First-principles data

the first transition state in the aqueous oxidation of the Ge-Si bond of Ge(SiH3)(OH)2-SiH3 (a cluster model of SiGe) by HOCl, 3 further explicit waters, etchant at 1 mol/L, multistep oxidation; at this point: Si-O forms and 2 H transfers; B3LYP-D4/C-PCM; Ge–Si_LG distance (LG: leaving group) 2.393 Å; modulus of the imaginary frequency ωi 578 cm-1
the aqueous cleavage of the Si-N bond of Si(NH2)3-NHSi(NH2)3 (a cluster model of silicon nitride) by acid hydrolysis with H3O⁺, 3 further explicit waters, etchant at 1 mol/L, an alternative to the lowest path found, associative path; PBE0-D3(BJ)/SMD//B3LYP-D4 (remark: this method missed its lab check; ωB97M-V's Si-N barriers are far below those from measured etch rates); ΔG‡(25 °C, largest rise from reactants or any earlier minimum) 56.9 kJ/mol
amorphous mixed oxide of indium, gallium and zinc in the atomic proportions 3:1:2, In atom (neighbours O at 2.09, 2.11, 2.12, 2.15 and 2.20 Å; nearest metal Zn at 3.01 Å; 2.45 Å from the defect) at an O vacancy (charge +2; the missing O was bonded to 2 In and 1 Ga; nearest metals In at 2.2 Å, In at 2.5 Å, Ga at 3.0 Å, Ga at 3.1 Å and In at 3.3 Å); DFT (r2SCAN) (remark: such values missed their lab check, which had only other elements; a learned potential made the glass; includes a lasting rearrangement of the glass); QCC C_Q for In-115 283 MHz; quadrupolar asymmetry parameter ηQ 0.73
Ga1 N1, nitrogen monovacancy neighboring interstitial hydrogen (V_N–Hᵢ), net spin 1 μB at charge +1 and 0 μB at charge 0; hybrid DFT (HSE06) (remark: one charge is never the lowest (negative U); such values missed their lab check); emission bandwidth at 0 K for hole capture by a center of charge 0 0.44 eV
the asymmetric 48.9° grain boundary (1 -4 0)/(-10 -2 7) (Σ51) in fcc Rh; DFT (r2SCAN) (remark: not checked against measurements); grain-boundary energy γGB 1.63 J m⁻²
first transition state in the aqueous cleavage of the Si-N bond of Si(NHSiH3)3-NH2 (a cluster model of silicon nitride) by HF with H3O⁺, 3 further explicit waters, etchant at 1 mol/L, its parts already together, associative path; at this point: Si-F forms and 2 H transfers; B3LYP-D4/C-PCM; Si–N_LG distance (LG: leaving group) 1.874 Å; modulus of the imaginary frequency ωi 128 cm-1; length of the partially formed Si-F bond 2.438 Å; bond angle between the attacking and departing groups 174 deg
the gas-phase dissociative electron attachment e⁻ + RhS2 → RhS⁻ + S; B2GP-PLYP-D3(BJ)//ωB97X-D3(BJ) (remark: not checked against measurements; a ground state's spin is unsure; a species has a lower, rearranged form); thermochemical reaction threshold ΔE(0 K) 1.97 eV
beta-Si₃N₄, substitutional titanium impurity at the silicon site (TiSi), charge -1, spin 1/2, about Cs symmetry, nucleus: Ti with 4 N at 1.93 to 1.99 Å, part of the defect and with the most spin; hybrid DFT (HSE06) (remark: transition-metal guests' couplings missed their lab check; much of the isotropic part may be the PAW potential's error; the orbital term is left out, and may be large); principal value of A(⁴⁷Ti) with the smallest magnitude 3.92 MHz; ⁴⁷Ti hyperfine matrix eigenvalue with the second-largest absolute value 47.1 MHz; ⁴⁷Ti hyperfine matrix eigenvalue with the largest absolute value 52.7 MHz; core-polarization contribution to the ⁴⁷Ti isotropic hyperfine coupling 53.4 MHz